| compound | symmetry | method | formation energy [eV per atom] |
|---|---|---|---|
| InThMo2N5 | #143 | r2SCAN | -0.7 |
| Sb2SiS6 | #34 | r²SCAN+rVV10 | -0.4 |
| Ga2HfO5 | P63/mmc | r2SCAN | -2.4 |
| Ag2SiO3 | Cmc21 | r2SCAN | -1.6 |
| Sn3Te2S10 | #12 | r²SCAN+rVV10 | -0.3 |
| Nb5CuB3 | #156 | r2SCAN | -0.3 |
| Mg2CoO4 | #91 | r²SCAN+U | -2.0 |
| MgInZrN3 | #13 | r2SCAN | -1.0 |
| Nb2Fe3Si | #194 | r2SCAN | -0.3 |
| ZnPdScF7 | #14 | r2SCAN | -2.9 |
| WFePt2 | #139 | r2SCAN | -0.2 |
| Mg3Te2Se | #9 | r²SCAN+rVV10 | -1.2 |
| Ti2MoCr | #51 | r2SCAN | 0.0 |
| NiSc2SbO6 | #2 | r²SCAN+U+rVV10 | -2.6 |
| WBe2 | #191 | r2SCAN | -0.1 |
| Mo3Ag2Si5 | P4mm | r2SCAN | -0.3 |
| Pb2TiO4 | #135 | r²SCAN+rVV10 | -2.2 |
| CaSc2S4 | #63 | r2SCAN | -2.3 |
| LaMn3AlN4 | #14 | r2SCAN | -0.9 |
| BaMg2In2N4 | #164 | r2SCAN | -0.5 |
| Ru3Te5 | #31 | r²SCAN+rVV10 | -0.3 |
| chalcopyrite BeSiN2 | - | r2SCAN | -1.4 |
| ZrTiWS7 | P1 | r²SCAN+rVV10 | -1.3 |
| TaPtTe3 | #12 | r²SCAN+rVV10 | -0.4 |